crystal	space group	system	method	calculated E_gap [eV]
SrCuO₄	P1̄	(001) surface, 6.1-Å-thick slab	HISS	0.00
Hg4TeSO8	P2	sheet, 1 layer	DFT (LDA)	2.20
Z-phase TaCrN	-	-	SCAN+rVV10	0.00
Mg2Ga2Al3	C2/m	(100) surface, 14.2 Å film	r2SCAN+D3(BJ)	0.00